Computed values

1. monoclinic InBr2I (C2/m): r²SCAN+rVV10 average nearest-neighbor distance at the 10-coordinate In site 3.514 Å